DFT results

According to DFT-HSE06, SnFr₂Cl₄ (space group #139) (at the lattice parameters of Fr₂GeCl₄) has a calculated minimum direct energy gap of 1.544 eV.

According to GLLB-SC, SnHf₂S₂Se₄ (space group #156) (+2% uniaxial deformation along [112̄0]) has a calculated minimum direct energy gap of 1.916 eV.

At the GLLB-SC level, InSrNaF₆ (space group #149) (under 2.5 GPa pressure) shows a calculated minimum direct energy gap of 10.23 eV.

At the mTASK level, PdF₄ (space group #43) (+2.4% biaxial strain parallel to (001), zero out-of-plane strain) shows a calculated minimum direct energy gap of 1.573 eV.

At the DD-RSH-CAM level, AgHBrI (space group #6) shows a calculated minimum direct energy gap of 4.114 eV.

At the GW (G0W0@r2SCAN) level, Ag₂LaKI₆ (space group #146) shows a calculated minimum direct energy gap of 3.780 eV.

At the DFT-HSE06 level, Cd₆S₂Te₃Se (space group #1) (at the lattice parameters of Hg₆S₂Te₃Se) shows a calculated minimum direct energy gap of 1.414 eV.

At the DFT-r2SCAN level, LaTaN2S (space group P4mm) shows a calculated minimum direct energy gap of 1.090 eV.